DFT results

[a collision-limit estimate on ωB97M-V//PBE0-D3(BJ)] the gas-phase reaction SiMe2F2 → SiMe2F + F (remark: not checked against measurements): log10 of an upper bound on the high-pressure rate constant in s⁻¹ at 200 °C = -57.7, log10 of an upper bound on the high-pressure rate constant in s⁻¹ at 300 °C = -44.5, log10 of an upper bound on the high-pressure rate constant in s⁻¹ at 400 °C = -35.2
[HSE06] Si dangling bond (backed by two Si and one O) with P in place of the Si near the interface of HfO2/SiO2 on Si(001), distance from interface 1 0.6 Å, within Si, upper (001) face adjoining SiO2 (remark: one site in one model; this method missed its lab check): P-31 isotropic hyperfine constant (A_iso) on the maximum-spin atom, charge state +1 = 468.5 MHz
[r²SCAN] InGaZnO4 in a low-density amorphous state at 5.24 g/cm³, In atom (bonded to 5 O; 3.74 Å from the defect) at an O vacancy (charge 0; the missing O was bonded to 2 Ga and 1 Zn; nearest metals Ga at 1.6 Å, Ga at 1.7 Å, Zn at 2.6 Å, Ga at 3.3 Å and Zn at 3.5 Å) (remark: such values missed their lab check, which had only other elements; a learned potential made the glass): quadrupole coupling constant C_Q of ¹¹⁵In = -338 MHz, asymmetry parameter η of the electric field gradient tensor = 0.56
[PBEsol] H/Si(110) at 1 ML coverage (one H atop each surface Si), band of the rock of CH3 bonded to Si (mixed with the antisymmetric Si-C stretch of CH3 bonded to Si; the 2nd highest in wavenumber of 3 such; 2 modes per cell) at the reacting site after the step Si-H* + SiMe3(NMe2) → Si-SiMe3* + HNMe2, 1.3 nm² per periodic cell (remark: the product may have lower forms): intensity-weighted band center in the harmonic approximation = 726 cm-1